{"formula": "a free-standing (001) film of 6 cation layers cut from polar orthorhombic (Pca21) HfO2", "case": "polar axis c, 1×2 cell, with 1 × (OH⁻ added on the positive face and H⁺ added on the negative face) per 52 Å² cell", "xc": "LDA on r2SCAN+rVV10 geometries", "remark": "not checked against measurements", "energy of the crystal that it was cut from relative to the bulk monoclinic (P21/c) phase [meV per cation]": 48.6}